With r2SCAN, we obtain for GaPOS3 (P1) an energy of formation of -0.91 eV per atom.
With r2SCAN, we obtain for Pd4AgAu3 (P2/m) an electrons per atom (filled shells, Pd 4d) of 9.4, a band centre from the Fermi level (filled shells, Pd 4d) of -2.10 eV, an electrons per atom (filled shells, Ag 4d) of 9.9, a band centre from the Fermi level (filled shells, Ag 4d) of -4.30 eV, an electrons per atom (filled shells, Au 5d) of 9.7 and a band centre from the Fermi level (filled shells, Au 5d) of -4.03 eV.
Calculations on MgCrB4 (Pbam) with r2SCAN yield a largest spin moment within a sphere of 1.86 μB and a best other order less best altermagnet of -175 meV per magnetic atom.
Calculations on NiPt12O16 (P-1) with r²SCAN+U yield an energy of formation of -0.68 eV per atom.